RPBE + dilute-defect thermodynamics run on zirconium disilicide (space group Cmcm), 0.2 at.% Zr-rich (remark: the same calculation in r2SCAN missed its lab check on diffusion in compounds; a lower path may exist) finished: effective activation energy for Zr vacancy-mediated diffusion along the a axis at 300 °C (formation + migration) = 7.85 eV, effective activation energy for diffusion along a via the Si antisite-vacancy pair at 300 °C (formation + migration) = 10.50 eV, effective activation energy for diffusion along a via the Zr antisite-vacancy pair at 300 °C (formation + migration) = 1.97 eV, Q_eff for a-axis diffusion via divacancies at 300 °C, E_f + E_m = 5.37 eV, Q_eff (E_f + E_m) for diffusion via Zr interstitials, ∥ a, 300 °C = 4.42 eV